{"compound": "low-density amorphous structure of InGaZnO₄ at 5.24 grams per cubic centimetre", "system": "In atom (bonded to 4 O at 2.04 to 2.09 Å), melt-quench model no. 3, without defects", "method": "r2SCAN", "remark": "such values missed their lab check, which had only other elements; a learned potential made the glass", "indium-115 quadrupolar coupling C_Q [MHz]": 221, "electric field gradient asymmetry parameter": 0.40}